First-principles data

compound; theory; C-Si distance in the transition state (breaking bond) [Å]; magnitude of the transition state's imaginary frequency (rigid slab) [cm-1]; net Bader charge on the adsorbate in the transition state [e]; zero-point correction to the forward barrier [eV]
splitting of SiF2CH3* into CH3* + SiF2* on the mixed cobalt/silicon-terminated CoSi(100) surface; rev-vdW-DF2; 2.17; 191; -0.19; -0.04